Simulation summary

hybrid DFT (HSE06) run on amorphous phase of In-Ga-Zn-O with 3:1:2 cation stoichiometry, O vacancy (charge +1; the missing O was bonded to 3 In; nearest metals In at 2.1 Å, In at 2.3 Å, In at 3.0 Å, Zn at 3.4 Å and Zn at 3.4 Å) (remark: not checked against measurements; a learned potential made the glass; it may ionize in a larger cell) finished: energy with respect to the mean of the two adjacent charge states (positive means this state is never stable) = 0.73 eV
DD-r2SCAN run on InGaZnO4 (space group P2/m), N on O's site next to N on O's site, with its cations ordered, in its lowest form at each charge (remark: the pair may not be bound; not checked against measurements) finished: (2-/-) defect level above the top of the valence band = 3.04 eV, shift per unit pressure of the (-1/-2) defect level measured from the valence band edge, ET − EV = -8 meV/GPa, shift per unit pressure of the (-1/-2) trap depth measured from the conduction band edge, EC − ET = 31 meV/GPa
transition-state theory on r2SCAN+rVV10 run on amorphous Si3N4 surface with 4.3 NH2 nm⁻² and 4.3 NH nm⁻², reaction N-H* + Hf(NMe2)4 → N-Hf(NMe2)3* + HNMe2 (Hf(NMe2)4 = tetrakis(dimethylamido)hafnium) at a full inhibitor layer of benzotriazole (bound by benzotriazole + NH2* → C6H4N3* + NH3; 3.4 per nm²), less one molecule per cell,, lateral cell area 1.16 nm², under 10 Pa of gas (remark: not checked against measurements; its edge-sharing tetrahedra may be unusually reactive; one patch of a glass that a learned potential made; the slab has a lower form; with estimated vibrations) finished: activation energy of the reaction from the adsorbed state, from the local Arrhenius slope at 250 °C = 1.49 eV, log10 of the prefactor of the reaction from the adsorbed state in s⁻¹ at 250 °C = 8.5, base-10 logarithm of the unimolecular rate constant from the adsorbed state in s⁻¹ at 250 °C = -5.9, log10 of the reverse rate constant in s⁻¹ at 250 °C = 11.7, lg of the reactive collision probability at the surface at 250 °C = -16.0
ωB97M-V/SMD//B3LYP-D4 with 12 explicit outer waters run on [RuF5(H2O)]²⁻ in aqueous solution, octahedral structure, 2S + 1 = 2 finished: total charge on the outer waters from IAO population analysis = -0.41 e
RPBE//rev-vdW-DF2 run on NH3 adlayer on Si-terminated Mo5Si3(110), supercell area of 1.01 nm² (remark: not checked against measurements; a forced packing, past saturation) finished: E_ads per adsorbate at 6.0 nm⁻² (average, negative = bound) = 0.15 eV
rev-vdW-DF2//r2SCAN+rVV10 run on N-covered Ni(100) at a coverage of 12.5 N atoms/nm², starting from the clean surface, 0.96 nm² supercell (remark: a lower structure may exist; a rebuilt layer, which a real surface needn't reach; its electronic state is in doubt; r2SCAN+rVV10 missed its lab check on level shifts; the slab may be too thin) finished: work function Φ = 5.05 eV, ΔΦ relative to the unmodified surface = -0.14 eV
optB88-vdW//rev-vdW-DF2 run on RuH2(PF3)3 adsorbed at the Ru/Si-terminated (110) face of CsCl-type RuSi (remark: the same calculation in rev-vdW-DF2 missed its lab check) finished: energy of formation from Ru(s), HF(g), PH3(g) and H2(g) = -8.27 eV
PBE0-D3(BJ) run on gas-phase reaction Ir(Me-amd)(C2H4)2 → Ir(C2H4)2 + Me-amd, Me-amd: N,N'-dimethylacetamidinato (remark: not checked against measurements) finished: BDE at 298 K = 324.6 kJ mol⁻¹, entropy of reaction, ΔS_rxn (T = 298 K, P = 1 bar) = 190 J/(mol K)
r2SCAN-D4//ωB97X-D3(BJ) run on gas-phase reaction RuO4 + SiH(OSiH3)3 → RuH(O)3(OSi(OSiH3)3), second reactant: a molecular model of a hydride; surface modeled: silica (remark: not checked against measurements; a species has a lower, rearranged form) finished: 298 K reaction enthalpy = -37.5 kJ mol⁻¹
LC-ωPBE-D3(BJ)/SMD//B3LYP-D4 run on the aqueous cleavage of the Si-Si bond of SiH2-Si on an edge of a ten-atom cage cut from silicon and capped with H, as on a (100) face (a cluster model of silicon) by HF2⁻, 3 further explicit waters, etchant at 1 mol/L, associative path (remark: this method missed its lab check; the change with temperature is unreliable; rough, as its top isn't a saddle; B3LYP-D4 and ωB97M-V disagree, so the saddle may be misplaced) finished: log10 of the Eyring rate constant per bond (s⁻¹) at 80 °C and 1 M etchant = -6.6
hybrid DFT (HSE06) run on BeO (wurtzite), Zn content 8.33% of cation sites, zero stress, single Be44Zn4O48 SQS, monodomain state (remark: not checked against measurements) finished: piezoelectric coefficient e33 = 0.36 C m⁻², piezoelectric coefficient e31 = -0.21 C m⁻², piezoelectric coefficient e15 = -0.07 C m⁻², e31,f = -0.29 C m⁻²
rev-vdW-DF2 run on reaction of gaseous Ni(PF3)4 with 2 SiH4(g) to give solid NiSi2, 4 PF3(g) and 4 H2(g) (remark: this method missed its lab check, putting depositions too far uphill) finished: electronic reaction energy ΔEr = 0.47 eV, Gibbs reaction energy at 200 °C, all gases at 1 bar each = -3.07 eV, Gibbs reaction energy at 300 °C, all gases at 1 bar each = -3.73 eV, Gibbs reaction energy at 400 °C, all gases at 1 bar each = -4.39 eV
TASK on r2SCAN+rVV10 geometries run on short-circuited Mo(110)/Hf0.5Zr0.5O2(001)/Mo(110) capacitor with a polar Pca2_1 film, 8 cation planes thick, ordered alloy, bcc Mo strained to fit the film, abrupt single-domain model, polarization counted from cubic fluorite, with Al in place of all the outermost cations and 1/2 O removed for each outermost cation at its top interface, at the bottom electrode (remark: the same calculation in r2SCAN+rVV10 missed its lab check; includes any change in the interface's bonding) finished: electron barrier with polarization pointing away from the electrode minus that with it pointing toward the electrode = 0.06 eV
rev-vdW-DF2 run on MoH2Cp2 adsorbed on Mo(110) precovered with 11.4 H per nm², 1.75 nm² cell (remark: an adsorbed state may be short-lived) finished: q_Bader(ads) = -1.32 e, adsorption-induced work function change = -0.81 eV, highest adsorbate normal-mode frequency (harmonic approximation) = 3156 cm⁻¹
harmonic transition-state theory on r2SCAN+rVV10//rev-vdW-DF2 run on COH* → OH* + C* on Si-terminated TiSi2(111) in the C54 structure (remark: the same calculation in rev-vdW-DF2 missed its lab check on barriers) finished: decadic logarithm of the forward rate coefficient in s⁻¹ at 200 °C = 9.7, decadic logarithm of the forward rate coefficient in s⁻¹ at 300 °C = 10.2, decadic logarithm of the forward rate coefficient in s⁻¹ at 400 °C = 10.6
RPBE on r2SCAN geometries run on Ge (space group Fd-3m), recoiling Ge atom, bonded to 4 Ge, 144-atom cell at 0 K, kicked about 3° off [110], 37° from pointing at a bonded neighbour, on a line that passes 0.2 Å from the Ge atom 4.0 Å ahead, one trajectory after a recoil of 32.6 eV (remark: not checked against measurements) finished: highest potential energy of any trajectory frame, referenced to the ideal crystal = 20.32 eV
B2GP-PLYP-D3(BJ)//ωB97X-D3(BJ) run on gas-phase dissociation phenol → C6H5O (SMILES Oc1[c]cccc1) + H (remark: not checked against measurements) finished: BDE(0 K) = 4.77 eV
a collision-limit estimate on PBE0-D3(BJ) run on the gas-phase reaction RhH(PF3)4 → RhH(PF3)3 + PF3 (remark: not checked against measurements) finished: upper limit of log10 k∞ (k∞ in s⁻¹) at 200 °C = 5.7, upper limit of log10 k∞ (k∞ in s⁻¹) at 300 °C = 8.3, upper limit of log10 k∞ (k∞ in s⁻¹) at 400 °C = 10.1
DFT (LDA) run on R-stacked bilayer H-MoTe2 along the AbA BcB → AbA CaC sliding path, anion sites in capitals, lowest plane first, at a biaxial strain of -1% (remark: not checked against measurements) finished: monolayer 2D elastic constant C11 = 104.5 N/m, monolayer 2D elastic constant C12 = 21.1 N/m
HSE06 ΔSCF on r2SCAN+rVV10 geometries run on SiO2 (amorphous, Si-CH3 coverage 4.1 nm⁻²), O atom (in C2H4O; bonded to C, and to Si of the surface) of reacted MeCHO (turned into C3H7O (with CH3 from the slab, on Si)), areal coverage of 0.69 per square nanometer (remark: not checked against measurements; one small patch, and a learned potential made the glass; other products may be lower) finished: core-level O 1s binding-energy shift (relative to O bonded to C in gaseous MeCHO) = -1.69 eV
RPBE on rescaled PBEsol geometries run on CoSi2, (113) surface, fluorite structure, unreconstructed, terrace ending in a whole Si-Co-Si layer, vicinal to (111), lowest-energy edge termination in PBEsol at midway chemical potentials, whose least coordinated atom is Si with 5 neighbours, with 1 more Si atom per period than the crystal and its terraces would have (remark: not checked against measurements) finished: WF = 4.6 eV
harmonic transition-state theory on rev-vdW-DF2 run on SiH3CH3* → SiH2CH3* + H* on Si-terminated HfSi(210) (b < c < a) (remark: this method missed its lab check on barriers) finished: decadic logarithm of the forward rate coefficient in s⁻¹ at 200 °C = 11.6, decadic logarithm of the forward rate coefficient in s⁻¹ at 300 °C = 11.9, decadic logarithm of the forward rate coefficient in s⁻¹ at 400 °C = 12.1, log10 of the reverse rate constant in s⁻¹ at 300 °C, per site at unit coverages = 10.7, log10 γ at 300 °C, γ = reaction probability per gas-surface collision = 0.0
transition-state theory on r2SCAN+rVV10 run on bare W(110) slab, reaction [C2H5O]* + MoOCl4 → Cl* + [C2H5O]MoOCl3 at a full inhibitor layer of ethanol (bound by EtOH → C2H5O* + ½ H2; 6.7 per nm²), lateral cell area 1.48 nm², under 10 Pa of gas (remark: not checked against measurements; a lower path may exist; each molecule is taken to wait as the bound ion; other bonds change too; the adsorbed precursor is ionized, so this holds only at about one per cell; with estimated vibrations) finished: log10 of the site-normalized net reaction rate in s⁻¹ at 250 °C, with competing channels neglected = -0.9, log10 of the site-normalized net reaction rate in s⁻¹ at 400 °C, with competing channels neglected = 3.3, log10 of the site-normalized net reaction rate in s⁻¹ at 550 °C, with competing channels neglected = 4.1
HISS run on near-interfacial V_O defect with one N atom added, a-HfO2 on a-In2O3, a-HfO2 side of interface 1, d = 1.0 Å (remark: one site in one model; a lower structure may be missing; not checked against measurements) finished: binding energy Eb referenced to an isolated N atom, positive for a bound state, for the Fermi level at the conduction band minimum of amorphous In2O3 = 4.50 eV
harmonic transition-state theory on r2SCAN+rVV10//rev-vdW-DF2 run on SiCl2* → SiCl* + Cl* on the Si-terminated TaSi2(10-12) surface (remark: the same calculation in rev-vdW-DF2 missed its lab check on barriers; the saddle is mainly another motion than the bond's breaking) finished: decadic logarithm of the forward rate coefficient in s⁻¹ at 200 °C = 9.2, decadic logarithm of the forward rate coefficient in s⁻¹ at 300 °C = 9.7, decadic logarithm of the forward rate coefficient in s⁻¹ at 400 °C = 10.0, log10 of the reverse rate constant in s⁻¹ at 300 °C, per site at unit coverages = 3.0, log10 γ at 300 °C, γ = reaction probability per gas-surface collision = 0.0
r2SCAN + harmonic transition-state theory run on TaN (space group P-6m2), F migration by the interstitial mechanism, in the fastest direction, along [001], under 1 bar each of HF and H2, as if the solution stayed dilute and no compound formed (remark: not checked against measurements; a lower path may have been missed) finished: log10 permeability in atoms/(m·s) at 100 °C = -83.7, log10 permeability in atoms/(m·s) at 400 °C = -38.6, log10 permeability in atoms/(m·s) at 800 °C = -17.6
HISS run on m-zirconium(IV) oxide, point defect V_Zr, spin state with total moment 1 μB for defect charge -3 and 0 μB for defect charge -4 (remark: one charge is never the lowest (negative U); the host also self-traps holes; from an extrapolated curve; such barriers missed their lab check, and real ones can be far lower) finished: classical hole capture barrier at charge -4 from the configuration coordinate diagram = 0.11 eV
r2SCAN+rVV10 + harmonic transition-state theory on rescaled r2SCAN geometries and vibrations run on NiAl (nickel monoaluminide) (space group Pm-3m), interstitial oxygen diffusion, P_O2 = 1 bar, hypothetical dilute solution with compound formation suppressed (remark: not checked against measurements; rough, as the barrier is comparable to kT; beyond the dilute limit, so only a formal value) finished: log10 permeability in atoms/(m·s) at 100 °C = 25.3, log10 permeability in atoms/(m·s) at 400 °C = 21.9, log10 permeability in atoms/(m·s) at 800 °C = 20.3
DFT (r2SCAN) run on an extra Li atom in hydrogenated amorphous silicon carbonitride (SiCN:H) with 21% H, charge 0, mean over cells (remark: the glass is a bond-switching model; charge or spin leaves the guest in some cells) finished: q_Bader(Li) at the migration saddle = 0.91 e, transition-state total magnetic moment for migration = 1 μB, NN distance of Li (migration transition state, TS) = 1.84 Å, E_strain of the glass (transition state of migration) = 0.69 eV
hybrid DFT (HSE06) run on HfO2 (space group Pca21), interstitial Ag, in the lowest form on its migration path (remark: a rival form or path lies close; the supercell may bias an open shell's anisotropy; not checked against measurements) finished: lowest principal elastic dipole moment at charge 0 (positive sign: defect expands the lattice) = 17.3 eV, intermediate principal elastic dipole component, charge 0 (sign convention: positive = expansive) = 25.0 eV, highest principal component of the elastic dipole tensor, P_max (charge state 0, positive for expansion of the host) = 32.5 eV
DFT (r2SCAN) run on Ga0.75Sc0.25N (wurtzite), Al content 16.7% of cation sites, zero stress, single Ga28Sc12Al8N48 SQS, monodomain state (remark: not checked against measurements) finished: piezoelectric coefficient e33 = 1.59 C m⁻², piezoelectric coefficient e31 = -0.53 C m⁻², piezoelectric coefficient e15 = -0.25 C m⁻², e31,f = -1.23 C m⁻²
rev-vdW-DF2 with spin-orbit coupling run on 3-layer MoSe2 with AbA CaC AbA stacking, bottom-up stacking notation, uppercase anions, clamped-ion calculation with symmetric dual-gate doping and 300 K carriers (remark: not checked against measurements; rough if the carriers fill a light pocket) finished: height of the Fermi level above the top of the valence band at 3×10¹³ holes per square centimeter = -57 meV, height of the Fermi level above the top of the valence band at 1×10¹³ holes per square centimeter = -7 meV, height of the Fermi level above the top of the valence band at 0.3×10¹³ holes per square centimeter = 32 meV, EF − E_CBM at an electron doping of 0.3×10¹³ cm⁻² = -61 meV, EF − E_CBM at an electron doping of 1×10¹³ cm⁻² = -27 meV, EF − E_CBM at an electron doping of 3×10¹³ cm⁻² = 8 meV